{"compound": "W6Ag (0 0 1)", "space_group": "C2/m", "system": "10.5 Å film", "method": "PBEsol", "surface energy [J/m2]": 4.37}
{"compound": "Ba2GeO4 (0 0 1)", "space_group": "I4/mmm", "system": "6.5 Å film", "method": "HSE06", "surface energy [J/m2]": 0.30}
{"compound": "CsBrF6 (11-20)", "space_group": "R-3m", "system": "5.8 Å film", "method": "r2SCAN-L", "remark": "doubtful: it includes the strain energy of another functional's geometry", "surface energy [J/m2]": 0.11}
{"compound": "CuZnAs", "space_group": "P63mc", "system": "(11-20) surface, 6.2 Å film", "method": "PET-OMat-S (machine-learned potential)", "surface energy [J/m2]": 0.53}
{"compound": "Sc2Zr3Ni2 (0 0 1)", "space_group": "C2/m", "system": "15.0 Å film", "method": "HSE06", "remark": "doubtful: it includes the strain energy of another functional's geometry", "surface energy [J/m2]": 1.79}
{"compound": "hexagonal CsVCl3 (11-20)", "space_group": "P6_3/mmc", "system": "7.2 Å film", "method": "r2SCAN+rVV10", "remark": "not the ground state; doubtful: it includes the strain energy of another functional's geometry", "surface energy [J/m2]": 0.25}
{"compound": "Pb2OF2 (1 0 0)", "space_group": "P4_2/nmc", "system": "16.3 Å film", "method": "SevenNet-0 (machine-learned potential)", "surface energy [J/m2]": 0.23}
{"compound": "Mo4Rh5Zn", "space_group": "P4/mmm", "system": "(101) surface, 10.8 Å film", "method": "HSE06", "remark": "doubtful: it includes the strain energy of another functional's geometry", "surface energy [J/m2]": 2.80}
{"compound": "V4SiSb2 (1 0 1)", "space_group": "I4/mcm", "system": "6.3 Å film", "method": "MACE-MPA-0 (machine-learned potential)", "surface energy [J/m2]": 1.45}
{"compound": "TiMoC", "space_group": "R3m", "system": "(11-20) surface, 4.5 Å film", "method": "LDA", "remark": "doubtful: it includes the strain energy of another functional's geometry", "surface energy [J/m2]": 3.42}
{"compound": "MnFe4PtNi2 (0 1 0)", "space_group": "Cm", "system": "4.1 Å film", "method": "PET-OMat-S (machine-learned potential)", "surface energy [J/m2]": 2.11}
{"compound": "Ir3Co4", "space_group": "P-1", "system": "(010) surface, 10.4 Å film", "method": "PBEsol", "surface energy [J/m2]": 2.93}
{"compound": "TaPt2", "space_group": "Pnma", "system": "(001) surface, 8.5 Å film", "method": "HSE06", "remark": "doubtful: it includes the strain energy of another functional's geometry", "surface energy [J/m2]": 2.18}
{"compound": "PdTe (11-20)", "space_group": "R3m", "system": "11.0 Å film", "method": "vdW-DF-cx", "remark": "doubtful: it includes the strain energy of another functional's geometry", "surface energy [J/m2]": 0.71}
{"compound": "Zr3Co2PtAl3 (10-10)", "space_group": "P-62m", "system": "18.0 Å film", "method": "r2SCAN", "surface energy [J/m2]": 2.27}
{"compound": "V3Mn2Al2 (10-11)", "space_group": "R-3m", "system": "7.0 Å film", "method": "r2SCAN", "remark": "doubtful", "surface energy [J/m2]": 2.41}